DFT results

β-trisilicon tetranitride, native nitrogen interstitial (N$_\text{i}$), spin magnetic moments of 1 and 0 μB in charge states 0 and -1, respectively, metastable in charge state -1 / r²SCAN (remark: such values missed their lab check) / photoluminescence linewidth at 0 K for recombination of a conduction-band electron with the defect in charge state 0 0.65 eV / spectral width of the emission at T = 0 K (h⁺ capture, initial q = -1) 0.65 eV